{"compound": "bilayer of a-HfO2 on top of a-In3GaZn2O8", "system": "Hf atom (bonded to 7 O at 2.03 to 2.22 Å; 2.1 Å from the defect's centre; 6.1 Å into the amorphous HfO2 from the other interface) at an O vacancy (charge +2; 4.4 Å into the amorphous HfO2 from the interface) in a stack", "method": "PBEsol ΔSCF on HSE06 geometries", "remark": "atoms' shifts narrowly missed their lab check; one small model of the interface; includes a wider rearrangement of the stack; atoms move off their sites; the defect has rebonded away from its first site; the frozen core made Hf's shifts 21% too large in test molecules", "ΔBE (Hf 4f, same atom, with defect minus without) [eV]": 0.35, "contribution of initial-state effects to the hafnium 4f XPS shift compared with the same atom without the defect [eV]": 0.36, "final-state contribution to the Hf 4f core-level shift relative to the same atom without the defect [eV]": -0.01}
{"compound": "m-HfO2(001) on a-SiO2", "system": "Hf atom (bonded to 5 O at 1.89 to 2.25 Å and 1 H at 2.01 Å; bonded to the added H; 1.2 Å into the monoclinic HfO2 from the interface) at interstitial H (charge -1; 0.4 Å into the monoclinic HfO2 from the interface) in a stack", "method": "PBEsol ΔSCF on HSE06 geometries", "remark": "atoms' shifts narrowly missed their lab check; one small model of the interface; the frozen core made Hf's shifts 21% too large in test molecules", "ΔBE (Hf 4f, same atom, with defect minus without) [eV]": -0.57, "contribution of initial-state effects to the hafnium 4f XPS shift compared with the same atom without the defect [eV]": -0.46, "final-state contribution to the Hf 4f core-level shift relative to the same atom without the defect [eV]": -0.11}